Calculated properties

We ran GGA-PBEsol on a substitutional Mn impurity at the Mg site (MnMg) in tetragonal La2MgN2 (No. 139) (sublattice concentration 1/5) and found that its substitution energy E_sub is 0.25 eV.
When tetragonal BeCd3S4(100) surface (No. 121) (thickness t = 5.6 Å) is calculated with HSE, the surface energy γ is 1.10 J/m^2.
We ran HSE on Cs2Ca2H2ClF3 (Fmmm) and found that its heat of formation is -2.31 eV/atom.
When a substitutional Ni impurity at the Nb site (NiNb) in 1T-NbS2 (No. 164) (sublattice concentration 1/9) is calculated with HSE06+D3(BJ), the substitution energy E_sub is 2.93 eV.